Calculated properties

r2SCAN+rVV10 run on triclinic Cs₆SbTe₅O₁₁F₇ (space group No. 1) finished: ΔE_f = -1.96 eV/atom
r2SCAN+rVV10 run on monoclinic Al₂Te₂Se (space group No. 9), (101̄) surface plane, atoms: as cut finished: ionization potential (semilocal DFT) = 5.79 eV, E_vac − E_CBM (semilocal DFT) = 3.34 eV
DFT (r2SCAN) run on cubic La₂Po₂O₇ (space group No. 227) finished: B_0 = 141 GPa
HSE06, as a correction to r2SCAN+rVV10 run on hexagonal BiRbSe₂ (space group No. 194), (101̄3) surface plane (remark: about 0.7 eV more on a face of like energy) finished: HSE06 ionization potential of the most stable surface = 4.76 eV, depth of the HSE06 conduction band minimum below the vacuum level = 3.09 eV
DFT (r2SCAN) run on hexagonal AuTa₃₆Si₁₇C₁₈ (space group No. 187) finished: modulus of elasticity in shear = 116 GPa, elastic modulus = 299 GPa
hybrid DFT (HSE06) run on TlScO2 (space group R-3m) finished: atomic volume = 14.6 Å^3/atom
DFT (r2SCAN) run on tetragonal WTa₂Hf₁₃C₉N₇ (space group No. 123) finished: net magnetic moment μ = 0.00 μB per atom
r2SCAN+rVV10 run on orthorhombic InMgAgTe₃ (space group No. 20) finished: density ρ = 5.22 g cm⁻³, energy above the convex hull of competing phases = 8 meV atom⁻¹, cohesive energy per atom = 3.08 eV/atom
HSEsol run on rhombohedral In₁₅BSbAs₁₅ (space group No. 160) finished: ΔE_f = -0.28 eV/atom
DFT (r2SCAN) run on rhombohedral SmTlSe₂ (space group No. 166) finished: atomic volume = 30.2 Å^3/atom
r2SCANh run on wurtzite-derived Mg₂SbN₃ finished: net magnetic moment μ = 0.00 μB per atom
DFT (r2SCAN) run on orthorhombic K₂C₆ON₈ (space group No. 70) finished: atomic volume = 12.3 Å^3/atom
DFT (r2SCAN) run on trigonal TiSi₂N₄ (space group No. 164) finished: atomic volume = 10.4 Å^3/atom
DFT (r2SCAN) run on tetragonal AlNiPt₂ (space group No. 123), (111) surface plane finished: r²SCAN adsorption energy E_ads of molecularly adsorbed H₂O = -0.62 eV
PET-MAD run on orthorhombic ZnBa₄O (space group No. 63), (110) surface plane finished: MLIP molecular adsorption energy of NH₃ (MLIP-relaxed structures) = -0.71 eV
DFT (r2SCAN) run on orthorhombic Mo₃V₂Li₂S₁₀ (space group No. 63) finished: ΔE_f = -1.15 eV/atom
r2SCAN+rVV10 run on tetragonal MgCs₂I₂Cl₂ (space group No. 139) finished: modulus of elasticity in shear = 7 GPa, elastic modulus = 19 GPa
DFT (r2SCAN) run on hexagonal Sc₃O (space group No. 182) (remark: with most of the surface rearranged) finished: crystal elongation from the Wulff construction = 1.16, equilibrium morphology flatness = 1, area-weighted mean surface energy from the Wulff construction = 1.21 J/m^2, formation energy at a particle size of 5 nm = -1.402 eV/atom, Wulff crystal sphericity = 0.94
DFT (r2SCAN) run on hexagonal Ga₆As₄O₁₅ (space group No. 186) finished: net magnetic moment μ = 0.00 μB per atom
DFT (r2SCAN) run on tetragonal Th₁₃Ni₂O₂₄ (space group No. 123) finished: density ρ = 9.93 g cm⁻³, energy above the convex hull of competing phases = 40 meV atom⁻¹, cohesive energy per atom = 7.83 eV/atom, N(E_F) = 0.04 per eV per atom
DFT (r2SCAN) run on hexagonal Ni₃Sc₂Si (space group No. 194) finished: atomic volume = 13.6 Å^3/atom
r2SCAN+rVV10 run on rhombohedral MgSn₂B₂O₁₂C₂ (space group No. 148) finished: atomic volume = 10.3 Å^3/atom
DFT (r2SCAN) run on tetragonal Al₁₃Ta₂Hf₂NaSi (space group No. 129) finished: ΔE_f = -0.35 eV/atom
DFT (r2SCAN) run on sperrylite (PtAs₂), (100) surface plane finished: E_surf = 1.23 J/m^2
DFT (r2SCAN) run on Mg11InSe8S4 (space group P1), (01-1) surface (remark: may be polar) finished: E_surf = 0.67 J/m^2
DFT (r2SCAN) run on monoclinic CdNi₅B₄ (space group No. 12) finished: B_0 = 201 GPa
DFT (r2SCAN) run on cubic Al₅Sc₃O₁₂ (space group No. 230) finished: atomic volume = 9.9 Å^3/atom
r2SCAN+rVV10 run on SnV2Br6 (space group P321) finished: ΔE_f = -1.03 eV/atom
r2SCAN+D4 run on monoclinic Ge₂P₂Se₆ (space group No. 14) finished: atomic volume = 25.7 Å^3/atom
DFT (PBEsol) run on trigonal Hg₃Nb₃Ta₆N₄ (space group No. 162) finished: modulus of elasticity in shear = 88 GPa, elastic modulus = 232 GPa
G0W0@r2SCAN run on monoclinic V₅CrBeB₇As₂O₃₂ (space group No. 3) finished: one-shot GW band gap = 4.41 eV
DFT (r2SCAN) run on orthorhombic TiMg₄N₄ (space group No. 63), (110) surface plane finished: E_surf = 1.36 J/m^2